Si on Al's site next to Ti on Al's site in wurtzite AlN in P63mc (charge +1, spin 1/2, about C1 symmetry, nucleus: Al with 4 N at 1.86 to 1.95 Å, 3.15 Å from the atom with the most spin) was studied in DD-PBE0 on HSE06 geometries (remark: the isotropic part lacks core polarization), where its a_iso(²⁷Al) equals 8.67 MHz and its axial part b of the aluminum-27 hyperfine interaction (A∥ = A_iso + 2b) equals 0.94 MHz.